Mg₂SnGeO₆ (space group No. 146) was studied in AM05, where its calculated smallest direct gap equals 2.274 eV. MnFe₂Ni₃ (space group No. 12) was studied in BLYP, where its density of states within about 0.4 eV of the Fermi level equals 0.980 states/eV per atom, its spin polarisation near the Fermi level equals 3.10 % and its largest spin moment on one atom equals 2.753 μB.